cubic Ca4Sb3 [#220], recoil-free γ-ray resonance absorption by antimony-121 by r2SCAN+rVV10 => antimony isomer shift referenced to InSb 1.02 mm/s, Sb quadrupole coupling constant -2.20 mm/s, antimony electric field gradient (Vzz) 5.02 ×10²¹ V/m², η of the EFG at Sb 0.00
half-Heusler AuMnSb, recoil-free γ-ray resonance absorption by antimony-121 by r2SCAN => antimony isomer shift referenced to InSb 0.28 mm/s, Sb quadrupole coupling constant -0.21 mm/s, antimony electric field gradient (Vzz) 0.47 ×10²¹ V/m², η of the EFG at Sb 0.00
tetragonal ZnNaSb [#129], recoil-free γ-ray resonance absorption by antimony-121 by r2SCAN => antimony isomer shift referenced to InSb 0.73 mm/s, Sb quadrupole coupling constant 0.30 mm/s, antimony electric field gradient (Vzz) -0.69 ×10²¹ V/m², η of the EFG at Sb 0.00
cubic AuSbS [#198], recoil-free γ-ray resonance absorption by antimony-121 by r2SCAN => antimony isomer shift referenced to InSb -3.30 mm/s, Sb quadrupole coupling constant -6.88 mm/s, antimony electric field gradient (Vzz) 15.7 ×10²¹ V/m², η of the EFG at Sb 0.00
Pd6Cu2Sb [C2/m], 121Sb Mössbauer spectrum by r2SCAN => antimony isomer shift referenced to InSb 2.08 mm/s, Sb quadrupole coupling constant 2.09 mm/s, antimony electric field gradient (Vzz) -4.77 ×10²¹ V/m², η of the EFG at Sb 0.08
tetragonal CrInSbO6 [#102], recoil-free γ-ray resonance absorption by antimony-121 by r2SCAN => antimony isomer shift referenced to InSb 7.95 mm/s, Sb quadrupole coupling constant -2.12 mm/s, antimony electric field gradient (Vzz) 4.84 ×10²¹ V/m², η of the EFG at Sb 0.21
Ag2SbBS4 [Pmn21], 121Sb Mössbauer spectrum by r2SCAN => antimony isomer shift referenced to InSb -5.76 mm/s, Sb quadrupole coupling constant 8.32 mm/s, antimony electric field gradient (Vzz) -19.0 ×10²¹ V/m², η of the EFG at Sb 0.03
Y2Rh5Zn2Sb [P4/mbm], 121Sb Mössbauer spectrum by r2SCAN => antimony isomer shift referenced to InSb 2.53 mm/s, Sb quadrupole coupling constant -2.54 mm/s, antimony electric field gradient (Vzz) 5.79 ×10²¹ V/m², η of the EFG at Sb 0.00
triclinic NbSbF10 [#2], recoil-free γ-ray resonance absorption by antimony-121 by r2SCAN+rVV10 => antimony isomer shift referenced to InSb 9.87 mm/s, Sb quadrupole coupling constant 4.05 mm/s, antimony electric field gradient (Vzz) -9.23 ×10²¹ V/m², η of the EFG at Sb 0.71
Hf2SbAs [R3m], 121Sb Mössbauer spectrum by r2SCAN => antimony isomer shift referenced to InSb 1.64 mm/s, Sb quadrupole coupling constant 0.18 mm/s, antimony electric field gradient (Vzz) -0.40 ×10²¹ V/m², η of the EFG at Sb 0.00
triclinic RbSbBrF3 [#2], recoil-free γ-ray resonance absorption by antimony-121 by r2SCAN => antimony isomer shift referenced to InSb -5.79 mm/s, Sb quadrupole coupling constant 13.51 mm/s, antimony electric field gradient (Vzz) -30.8 ×10²¹ V/m², η of the EFG at Sb 0.26
tetragonal Ag2ScSb [#123], recoil-free γ-ray resonance absorption by antimony-121 by r2SCAN => antimony isomer shift referenced to InSb 0.27 mm/s, Sb quadrupole coupling constant -15.76 mm/s, antimony electric field gradient (Vzz) 35.9 ×10²¹ V/m², η of the EFG at Sb 0.00
monoclinic K3SbI6 [#14], recoil-free γ-ray resonance absorption by antimony-121 by r2SCAN+rVV10 => antimony isomer shift referenced to InSb -8.62 mm/s, Sb quadrupole coupling constant -0.92 mm/s, antimony electric field gradient (Vzz) 2.10 ×10²¹ V/m², η of the EFG at Sb 0.18
hexagonal GaTi6Sb2 [#189], recoil-free γ-ray resonance absorption by antimony-121 by r2SCAN => antimony isomer shift referenced to InSb 2.21 mm/s, Sb quadrupole coupling constant -2.38 mm/s, antimony electric field gradient (Vzz) 5.43 ×10²¹ V/m², η of the EFG at Sb 0.00
Mg3BiSb [P21/m], 121Sb Mössbauer spectrum by r2SCAN+rVV10 => antimony isomer shift referenced to InSb 1.47 mm/s, Sb quadrupole coupling constant -1.78 mm/s, antimony electric field gradient (Vzz) 4.06 ×10²¹ V/m², η of the EFG at Sb 0.76
SrNiSb [C2/m], 121Sb Mössbauer spectrum by r2SCAN+rVV10 => antimony isomer shift referenced to InSb 1.44 mm/s, Sb quadrupole coupling constant -3.17 mm/s, antimony electric field gradient (Vzz) 7.23 ×10²¹ V/m², η of the EFG at Sb 0.03
tetragonal Ba4SbP2 [#122], recoil-free γ-ray resonance absorption by antimony-121 by r2SCAN+rVV10 => antimony isomer shift referenced to InSb 0.69 mm/s, Sb quadrupole coupling constant -0.54 mm/s, antimony electric field gradient (Vzz) 1.22 ×10²¹ V/m², η of the EFG at Sb 0.00
tetragonal La2Sb2TeS [#99], recoil-free γ-ray resonance absorption by antimony-121 by r2SCAN+rVV10 => antimony isomer shift referenced to InSb -1.04 mm/s, Sb quadrupole coupling constant 19.75 mm/s, antimony electric field gradient (Vzz) -45.0 ×10²¹ V/m², η of the EFG at Sb 0.01
InSnSb2 [R-3m], 121Sb Mössbauer spectrum by r2SCAN+rVV10 => antimony isomer shift referenced to InSb -1.26 mm/s, Sb quadrupole coupling constant 0.08 mm/s, antimony electric field gradient (Vzz) -0.184 ×10²¹ V/m², η of the EFG at Sb 0.00
cubic Ag3Sc3Sb4 [#220], recoil-free γ-ray resonance absorption by antimony-121 by r2SCAN => antimony isomer shift referenced to InSb 0.29 mm/s, Sb quadrupole coupling constant 6.03 mm/s, antimony electric field gradient (Vzz) -13.7 ×10²¹ V/m², η of the EFG at Sb 0.00
monoclinic BiSr6Sb2As [#14], recoil-free γ-ray resonance absorption by antimony-121 by r2SCAN+rVV10 => antimony isomer shift referenced to InSb 1.08 mm/s, Sb quadrupole coupling constant 2.69 mm/s, antimony electric field gradient (Vzz) -6.14 ×10²¹ V/m², η of the EFG at Sb 0.56
tetragonal Sn3Pd12Sb [#123], recoil-free γ-ray resonance absorption by antimony-121 by r2SCAN => antimony isomer shift referenced to InSb 0.51 mm/s, Sb quadrupole coupling constant -0.79 mm/s, antimony electric field gradient (Vzz) 1.80 ×10²¹ V/m², η of the EFG at Sb 0.00
tetragonal YLaSb [#129], recoil-free γ-ray resonance absorption by antimony-121 by r2SCAN+rVV10 => antimony isomer shift referenced to InSb 1.61 mm/s, η of the EFG at Sb 0.00
cubic Co3U3Sb4 [#220], recoil-free γ-ray resonance absorption by antimony-121 by r2SCAN => antimony isomer shift referenced to InSb 1.51 mm/s, Sb quadrupole coupling constant 3.23 mm/s, antimony electric field gradient (Vzz) -7.36 ×10²¹ V/m², η of the EFG at Sb 0.00